In$_3$GaSbAs$_3$ (space group No. 25), biaxially strained by +2% in the (001) plane, cell otherwise fixed by DFT-LDA -> E$_{strain}$ 8.604 meV/atom, average in-plane stress (tensile positive) 2.341 GPa